Simulation summary

Task: estimate the HISS result for an Al vacancy near the interface of Si3N4 on the polar faces of Al0.25Ga0.75N (3.9 Å into the Al0.25Ga0.75N from interface 2, the N face, (000-1), of Al0.25Ga0.75N against Si3N4, at a site bonded to 4 N) (remark: one site in one model; a nearby site is lower; a lower state of another sort isn't counted; the same calculation in HSE06 missed its lab check).
Answer: effective correlation energy U_eff at charge state -1 0.61 eV

Task: estimate the PBEsol on HSE06 geometries result for K on Ga's site in beta-Ga2O3 in C2/m (charge +2, spin 2, on the Ga site with 4 O at a mean 1.84 Å, about C1 symmetry, nucleus: O with 2 Ga at 1.85 to 1.87 Å and 1 K at 2.29 Å, 3.77 Å from the atom with the most spin) (remark: a lower, rearranged state exists; the ground state is unsure).
Answer: ¹⁷O isotropic hyperfine coupling constant -11.0 MHz, ¹⁷O anisotropic hfi parameter (A∥ − a)/2 -19.9 MHz and ∫(ρ↑ − ρ↓) dV over the atom's Voronoi cell 0.594 electrons

Q: What does r²SCAN give for the titanium-scandium pair (Ti(Hf)–Sc(Hf)) in baddeleyite-type HfO2 (charge state -1)?
A: The q_Bader(O) for one atom 4.0 Å from the defect center is -1.36 e and the q_Bader(O) for one atom 4.1 Å from the defect center is -1.33 e.

Task: estimate the RPBE//r2SCAN+rVV10 result for the ligand transfer F* + BCl3 → Cl* + BFCl2, which hands Cl to a top Al atom (originally bonded to 2 O and 2 F; already with 2 Cl in place of as many F) on fluorine-passivated α-Al2O3(0001) with 10.2 fluorine atoms per nm² (1.37 nm² supercell) (remark: not checked against measurements; the starting surface has a lower form).
Answer: adsorption energy of the unreacted molecule (negative = exothermic) 0.43 eV